| Compound | Space group | Functional | Formation energy [eV atom⁻¹] |
|---|---|---|---|
| K2NaAlAs2 | Ibam | r2SCAN+rVV10 | -0.7 |
| orthorhombic Fe₆Ga₆Y | Immm | r²SCAN | -0.3 |
| Sr2CdTeO6 | C2/m | r²SCAN | -2.2 |
| monoclinic FeMn₂V₈ | C2/m | r²SCAN | -0.1 |
| tetragonal CdTe₂Zn | P4̄m2 | HSE06+D3 | -0.5 |
| Fe3Pt4Cu | P4/mmm | r²SCAN | -0.3 |
| trigonal Bi₂In₂Se₅ | P3̄m1 | r2SCAN+rVV10 | -0.5 |
| tetragonal B₂CoFe₂ | P4/mbm | r²SCAN | -0.2 |